First-principles data

clean GaAs(001)(2×4)-β2, reaction Si2H6(g) → SiH3* + SiH3* (dissociative adsorption) at the two atoms of one dimer (bare As and bare As), outermost-layer dimer, 2.55 nm² slab cell by r2SCAN+rVV10 → TS bond distance Si-As, shorter of the two bonds formed in the reaction 2.38 Å, TS bond distance Si-As, longer of the two bonds formed in the reaction 2.85 Å, TS bond length of the Si–Si bond that is cleaved 2.92 Å, lower bound on the magnitude of the imaginary frequency at the transition state 155 cm^-1